DFT results

YPt₂Al₃ in P3̄m1, Sn at the Al position, 1 in 27 / HISS / DOS within ~0.4 eV of EF: 0.285 states/eV per atom
K₂BaMo₂O₈ in R3̄m, neutral O vacancy (2-fold site), 26-atom cell / DFT-HSE06 / calculated gap between the highest occupied and lowest unoccupied levels: 2.920 eV
ScZrP₂ in R3̄m, neutral Zr vacancy, 52-atom cell / DFT-r2SCAN / average outward relaxation of the first-neighbor shell around the defect: -0.005 Å / maximum host-atom displacement: 0.055 Å
InGa₂Al₂P₅ in I4̄m2 / DFT-PBEsol / formation energy from the elements: -0.42 eV atom⁻¹
HfTaS₂Te₂ in P3m1, neutral S vacancy (next to 3 Ta), 24-atom cell / rVV10 / DOS within ~0.4 eV of EF: 0.430 states/eV per atom
MnP-type PtSi, Rh at the Pt position, 6.25% Rh / DFT-PBEsol / DOS within ~0.4 eV of EF: 0.246 states/eV per atom
SrAl₂Te₄ in I422, (100) facet, 12.3 Å film / TASK / ionization potential: 5.91 eV
L12 TiPd₃, Cd at the Ti position, 1 in 8 / PET-OMAD-S (machine-learned potential) / energy of substitution: 1.09 eV
La₃Pd in Cmcm / DFT-PBEsol / compression modulus: 36 GPa
GeSiC in P-3m1 / DFT-HSE06 / DOS within ~0.4 eV of EF: 0.045 states/eV per atom
In₆Al₇ in R3̄m / HISS / calculated band-gap energy: 0.00 eV
PdPtGe in P63mc, (10-10) surface, 14.2 Å film / DFT-PBEsol / E_surf: 1.86 J m-2
SrBeF₄ in P2₁/c, Al at the Be position, 1 in 8 / DFT-HSE06 / calculated largest spacing between adjacent energy levels near the Fermi level: 6.351 eV / calculated gap between the highest occupied and lowest unoccupied levels: 2.488 eV / total spin magnetic moment of the cell: 1 μ_B / largest on-site spin moment: 0.089 μ_B
YNiGe in Pnma, neutral Ge vacancy, 24-atom cell / DFT (LDA) / DOS within ~0.4 eV of EF: 0.611 states/eV per atom
YCo₂Si₂ in I4/mmm, (100) facet, 5.7 Å film / DFT-HSE06 (remark: doubtful: it includes the strain energy of another functional's geometry) / E_surf: 2.48 J m-2
Ba₂Ag in P3̄m1 / SevenNet-l3i5 (machine-learned potential) / V/N: 49.6 A^3/atom